First-principles data

- hydrolytic cleavage of the Si-O bond in aqueous Si(CH3)(OH)2-OSiH3 (a cluster representing a low-k OSG dielectric), 1 further explicit water, in pure water, direct path with no adduct: LC-ωPBE-D3(BJ)/SMD//B3LYP-D4 (remark: this method missed its lab check; the change with temperature is unreliable) decadic logarithm of the Eyring–Polanyi rate per bond in s⁻¹ at 80 °C in neat water -7.5, decadic logarithm of the Eyring–Polanyi rate per bond in s⁻¹ at 160 °C in neat water -5.3
- oxidation of the Cd–Te bond in the CdTe cluster model Cd(OH)(H2O)2-TeH by Br2 in aqueous solution, 3 further explicit waters, etchant at 1 mol/L, multistep oxidation: ωB97M-V/C-PCM//B3LYP-D4 (remark: this method missed its lab check; the change with temperature is unreliable; rough, as its top isn't a saddle; the metal has fewer neighbors than in many solids, so may react far more easily than its film; the metal may hold too few waters; ωB97M-V's barriers on metals are below measured ones) decadic logarithm of the Eyring–Polanyi rate per bond in s⁻¹ at 80 °C with etchant at 1 mol dm⁻³ 11.2
- breaking of the Si-Ge bond in a cluster model of SiGe, Si(SiH3)2(OH)-GeH3, on reaction with HF2⁻ in the aqueous phase, 3 further explicit waters, etchant at 1 mol/L, associative path: LC-ωPBE-D3(BJ)/SMD//B3LYP-D4 (remark: this method missed its lab check; the change with temperature is unreliable; ωB97M-V's barriers for Ge and SiGe are far above those from measured etch rates) decadic logarithm of the Eyring–Polanyi rate per bond in s⁻¹ at 80 °C with etchant at 1 mol dm⁻³ 1.3
- aqueous oxidation of the Si-P bond of Si(OH)3-PH2 (a cluster model of phosphorus-doped silicon) by H2O2, 3 further explicit waters, etchant at 1 mol/L, multistep oxidation: LC-ωPBE-D3(BJ)/SMD//B3LYP-D4 (remark: this method missed its lab check; the change with temperature is unreliable; a lower path may exist) decadic logarithm of the Eyring–Polanyi rate per bond in s⁻¹ at 80 °C with etchant at 1 mol dm⁻³ -8.3